DFT results

* Li3YSc2Te6 (C2/m): r2SCAN+rVV10 distance to the next valence band 0.00 eV